ZnTiH₆ [Fm-3m, no. 225] / r2SCAN (remark: doubtful: the cell is unstable against strain in DFT) / K0 56 GPa
CsPo [Pbam] / PBEsol / K0 14 GPa
Hf₅Ga₄ [P6₃/mcm, no. 193], using the Hf₅Al₄ cell parameters / MACE-MPA-0 (machine-learned potential) / K0 99 GPa
Lu₄ZrAg₅ [P4/mmm, no. 123], using the Sc₄ZrAg₅ cell parameters / PBEsol / K0 130 GPa